Computed values

formula; space group; system; functional; remark; result; experiment
C16H22N2O4S; P1; under an applied pressure of 2 GPa; rVV10; -; hole mass (harmonic mean over directions) 1.074 m_e; -
Ca4Ir2PdPtN4; Fmmm; -; PBEsol; -; density of states within about 0.4 eV of the Fermi level 0.368 states/eV per atom; -
Li3ErBi2; P-3m1; -; SevenNet-0 (machine-learned potential); -; formation energy -0.6 eV/atom; -
SrSc2ZrO6; P4/mmm; -; PBEsol; doubtful; hole mass (harmonic mean over directions) 0.911 m_e; -
Te3Se4; C2/m; -; r²SCAN+D3(BJ); -; "lattice constant a 12.74 Å; lattice constant b 3.868 Å; lattice constant c 9.315 Å; density 5.533 g/cm³; mean distance to the nearest neighbour 2.706 Å; β of the conventional cell 114.0 °"; -
BaZnInGa2; Imm2; -; r²SCAN+SOC; -; formation energy -0.4 eV/atom; -
alpha-Ti3C2Si; -; -; HSEsol; -; calculated band gap 0.0 eV; band gap 0 eV (a metal, no gap)
AgCd2AlSe4; Cm; -; r²SCAN; -; electron effective mass 0.13 m_e; -